At the rev-vdW-DF2 level, SiBr4 adsorbed on bare cubic TaN(100), distorted (coverage 0.65 per nm², intact) (remark: partly dissociated, with a bond stretched by over 18%; the thin slab distorts; the surface is metastable, as it has a lower form; at best metastable, as a reacted form is lower in r2SCAN+rVV10) shows a length of the shortest adsorbate-to-surface Br-Ta bond of 2.65 Å.